Computed values

| crystal | symmetry | functional | G_Hill [GPa] | modulus of elasticity (Hill average) [GPa] | C11 [GPa] | C12 [GPa] | C44 [GPa] |
|---|---|---|---|---|---|---|---|
| cubic IrPbNaH6 | F-43m, no. 216 | DFT (PBEsol) | 16.07 | 42.95 | 71.15 | 29.93 | 13.60 |